h-boron nitride [No. 194], lanthanum substitutional on boron | DD-RSH-CAM (remark: this charge state isn't settled) | distance from the La atom to its nearest neighbour, N (charge -1): 2.23 Å | displacement of the La atom from the lattice site (charge -1): 1.15 Å | distance from the La atom to its nearest neighbour, N (charge -2): 2.29 Å | displacement of the La atom from the lattice site (charge -2): 1.24 Å